Simulation summary

According to HSE06 at r2SCAN's lattice, C on Si's site next to S on O's site in alpha-quartz SiO2 in P3221 (charge +1, C1 symmetry, local vibrational mode: the highest of 2, mainly a stretch of O-C) (remark: its lab check passed, but had no case like this) has a harmonic frequency of 1559 cm⁻¹.

At the rev-vdW-DF2 level, the band of the bend of SiH bonded to three Si (2 modes per cell) at the reacting site after the step SnH4(g) → SnH3* + H* (at the two atoms of one dimer (bare Si and bare Si)) on clean Si(001)-2×1 (2.4 nm² cell) (remark: the product may have lower forms) shows an intensity-weighted harmonic frequency ΣI_iω_i/ΣI_i of 591 cm⁻¹.